{"compound": "GeAsTe", "space_group": "#52", "method": "hybrid DFT (HSE06)", "calculated E_g (direct) [eV]": 1.85}
{"compound": "ordered RbNaSnSbBr0.5Cl0.5", "space_group": "#160", "method": "HSE06+D3", "calculated E_g (direct) [eV]": 1.23, "signed distance to the hull of all other phases (positive above) [meV per atom]": 27}
{"compound": "Hf6Ni5Sb8", "space_group": "I-4", "method": "hybrid DFT (HSE06)", "calculated E_g (direct) [eV]": 0.63, "calculated band gap including spin-orbit coupling [eV]": 0.22}
{"compound": "KCoMn2O6", "space_group": "#12", "method": "r2SCAN+U", "calculated E_g (direct) [eV]": 0.90}